At the PBEsol level, a Ti dopant on an Y site in tetragonal barium yttrium fluoride (BaYF5) (P4/mmm) (site fraction 1/4) shows a net magnetic moment of the simulation cell (spin only) of 0.999 Bohr magnetons and a largest on-site spin moment of 0.912 Bohr magnetons.